DFT results

ordered GaTe₀.₁₂₅Se₀.₈₇₅ (space group P3m1); vdW-DF-C09 (remark: doubtful: it includes the strain energy of another functional's geometry); formation energy -0.54 eV per atom
HfTiSe4 (space group Pc); DFT-PBE; formation energy -1.02 eV per atom
ZrPtS4 (space group P2/m); rev-vdW-DF2; formation energy -1.00 eV per atom
Al₃Ta₃N₈ (space group P-6); DFT-PBEsol (remark: doubtful: it includes the strain energy of another functional's geometry); formation energy -1.10 eV per atom
Ge₂Sb₂SeTe₄ (space group Cm); DFT-r2SCAN; formation energy -0.06 eV per atom
MgZnO2 (space group P3m1); SevenNet-l3i5 (machine-learned potential); formation energy -2.04 eV per atom
Sc2YAlN4 (space group C2/m); DFT (LDA); formation energy -1.99 eV per atom
half-Heusler HfPtGe; DFT-PBEsol; formation energy -1.00 eV per atom
TiPtTe₄ (space group P2/m); SevenNet-l3i5 (machine-learned potential) (remark: doubtful: it includes the strain energy of another functional's geometry); formation energy -0.52 eV per atom
Ti₄NiBi₂ (space group I4/mcm); DFT-PBE; formation energy -0.29 eV per atom
TaWCo6 (space group Fm-3m); revTPSS; formation energy -0.14 eV per atom
TmFe4Zn8 (space group Fmm2); DFT-PBE; formation energy -0.09 eV per atom
Ge₂TiZrO₆ (space group P4/mmm); SevenNet-l3i5 (machine-learned potential); formation energy -1.92 eV per atom
MgGeSe₂, two-dimensional (2D) nanosheet; PET-OMat-S (machine-learned potential); formation energy -0.49 eV per atom
Mg₈GdNi₄ (space group I4/mmm); PBE+U; formation energy -0.14 eV per atom
ZrNb₃Mo₂C₃ (space group P3m1); PET-OMat-S (machine-learned potential); formation energy -0.40 eV per atom
LiCdVO₄ (space group P4₃22); PBE+U; formation energy -2.11 eV per atom
ZrSnS₂Se₂ (space group Pm); rev-vdW-DF2; formation energy -0.89 eV per atom
GeBi₂STe₃ (space group Imm2); DFT-PBE; formation energy -0.06 eV per atom
K2CuFeF6 (space group P4/mmm); DFT-PBEsol (remark: doubtful: it includes the strain energy of another functional's geometry); formation energy -2.24 eV per atom
Ru₃Fe₂Ge₂Si (space group Pbam); DFT-PBE; formation energy -0.17 eV per atom
ordered Ca₀.₂₅Sr₀.₇₅O₂ (space group R-3); DFT (LDA); formation energy -2.22 eV per atom
PtWSe₄ (space group P2/m); r²SCAN+rVV10 (remark: doubtful: it includes the strain energy of another functional's geometry); formation energy -0.25 eV per atom
NbMnP (space group Pnma); DFT-PBEsol (remark: doubtful: it includes the strain energy of another functional's geometry); formation energy -0.91 eV per atom
CoRu₂NiSi₄ (space group Pm); MACE-MPA-0 (machine-learned potential); formation energy -0.55 eV per atom
ZrSn₂S₆, two-dimensional (2D) nanosheet; SevenNet-0 (machine-learned potential); formation energy -0.77 eV per atom
ordered Ga₂S₁.₅Se₁.₅ (space group P2/m); DFT (LDA); formation energy -0.59 eV per atom
cubic ZnS; DFT-PBE (remark: doubtful: it includes the strain energy of another functional's geometry); formation energy -0.79 eV per atom; vs experimental value: formation enthalpy = -202.9 kJ/mol (sphalerite, 298 K)
ordered Hg₀.₅Zn₀.₅Al₃ (space group P4/mmm); PET-OMat-S (machine-learned potential); formation energy 0.10 eV per atom
HfVCN (space group R3m); PET-MAD-S 1.6 (machine-learned potential); formation energy -1.22 eV per atom
P₂S₅ (space group Fdd2); LAK (remark: doubtful: it includes the strain energy of another functional's geometry); formation energy -0.16 eV per atom; vs experimental value: P4S10 (P-1): formation enthalpy = -308.9 kJ/mol (298 K)
YZnSi (space group P-62m); PW91 (remark: doubtful: it includes the strain energy of another functional's geometry); formation energy -0.53 eV per atom